Calculated properties

Ge(110)-H surface (one H on each top Ge atom) at an adsorbed HCl coverage of 4.4 per nm², reaction HCl(g) → HCl(surface, split or whole), 1.36 nm² surface cell by RPA@PBEsol//r2SCAN+rVV10 (remark: r2SCAN+rVV10 missed its lab check on metals; a rebuilt layer, which a real surface needn't reach) => mean reaction energy between zero coverage and this coverage -0.14 eV
bare Mo(211) following nitrogen adsorption, 16.5 × 10¹⁴ cm⁻² N added, reaction NH3(g) → N(surface) + 3/2 H2(g), 0.97 nm² surface cell by r2SCAN+rVV10 (remark: this method missed its lab check; a rebuilt layer, which a real surface needn't reach; its electronic state is in doubt; r2SCAN+rVV10's magnetism here may be an artefact) => mean reaction energy between zero coverage and this coverage -0.36 eV
initially bare InP(110), after adsorbing 4.1 N per nm², reaction NH3(g) → N(surface) + 3/2 H2(g), 1.47 nm² cell by HSE06//r2SCAN+rVV10 (remark: r2SCAN+rVV10 missed its lab check on metals; a rebuilt layer, which a real surface needn't reach) => mean reaction energy between zero coverage and this coverage 1.41 eV
pristine CoSi2(111) slab with Si-Co-Si trilayer termination after Br adsorption at 16.4 per nm², reaction 1/2 Br2(g) → Br(surface), 1.10 nm² surface cell by RPBE//r2SCAN+rVV10 (remark: not checked against measurements; a rebuilt layer, which a real surface needn't reach; r2SCAN+rVV10's magnetism here may be an artefact) => mean reaction energy between zero coverage and this coverage -0.71 eV, mean energy of reaction for raising the coverage from 12.8 per nm² to this value 0.05 eV